Simulation summary

ordered SnS1.5Se0.5 (Cm, No. 8) by DFT (LDA) -> energy measured from that of the Cm ordering with an unlike-pair fraction of 38% 4.022 meV atom⁻¹